Calculations on Ir2ZrAl [P4/mmm, No. 123] with r²SCAN yield a real part of the dielectric function at 633 nm of 7.4 and an imaginary relative permittivity (2nk) at 633 nm of 15.

Calculations on Y2IrB10 [Pbam] with r²SCAN yield a real part of the dielectric function at 633 nm of 8.6 and an imaginary relative permittivity (2nk) at 633 nm of 9.2.

With r2SCAN+rVV10, we obtain for La3As2Te [Immm, No. 71] a real part of the dielectric function at 633 nm of 11 and an imaginary relative permittivity (2nk) at 633 nm of 4.6.

With r²SCAN, we obtain for Mg2Pt3Si5 [Cmc2_1, No. 36] a real part of the dielectric function at 633 nm of 2.9 and an imaginary relative permittivity (2nk) at 633 nm of 18.

With r2SCAN+rVV10, we obtain for NiCo2Te6 [P-31m, No. 162] a real part of the dielectric function at 633 nm of 0.76 and an imaginary relative permittivity (2nk) at 633 nm of 21.

Calculations on Ba3ZnTe2O9 [P-3m1, No. 164] with r²SCAN yield a real part of the dielectric function at 633 nm of 2.5 and an imaginary relative permittivity (2nk) at 633 nm of 1.8.

Calculations on Ca3ZnAl [Cmcm, No. 63] with r²SCAN yield a real part of the dielectric function at 633 nm of -7.9 and an imaginary relative permittivity (2nk) at 633 nm of 7.9.

Calculations on RhIrZn2 [Cm, No. 8] with r²SCAN yield a real part of the dielectric function at 633 nm of -0.05 and an imaginary relative permittivity (2nk) at 633 nm of 27.

Calculations on Ba2CuZn7 [P-4m2, No. 115] with r²SCAN yield a real part of the dielectric function at 633 nm of -11 and an imaginary relative permittivity (2nk) at 633 nm of 16.

With r²SCAN, we obtain for ScCu9In2 [R-3m] a real part of the dielectric function at 633 nm of -12 and an imaginary relative permittivity (2nk) at 633 nm of 20.

Calculations on Nb6ZnSn [Cmmm, No. 65] with r²SCAN yield a real part of the dielectric function at 633 nm of -0.30 and an imaginary relative permittivity (2nk) at 633 nm of 32.

Calculations on YCoC2 [Amm2, No. 38] with r²SCAN yield a real part of the dielectric function at 633 nm of 5.1 and an imaginary relative permittivity (2nk) at 633 nm of 12.

With r²SCAN, we obtain for Ca2Cu4AuGe3 [P-4m2, No. 115] a real part of the dielectric function at 633 nm of -11 and an imaginary relative permittivity (2nk) at 633 nm of 12.

Calculations on Mg5Ag6Al [Immm, No. 71] with r²SCAN yield a real part of the dielectric function at 633 nm of -5.5 and an imaginary relative permittivity (2nk) at 633 nm of 23.

With r²SCAN, we obtain for TiNi6Cu [P4/mmm] a real part of the dielectric function at 633 nm of -10 and an imaginary relative permittivity (2nk) at 633 nm of 38.

With r²SCAN, we obtain for CaMg5 [P6/mmm, No. 191] a real part of the dielectric function at 633 nm of -20 and an imaginary relative permittivity (2nk) at 633 nm of 15.